DFT results

[HSE] Li₂GeIrO₆ (space group R3): theoretical minimum direct energy gap = 1.92 eV